Al3InAs4 (space group P-43m), +1% uniaxial strain along [110] / GGA-PBE / ρ_calc: 4.112 g/cm³ / average nearest-neighbour interatomic distance: 2.513 Å / minimum first-shell distance around Al: 2.495 Å / distance from Al to its farthest first-shell neighbor: 2.503 Å / avg. transverse strain ε_T: -0.249 %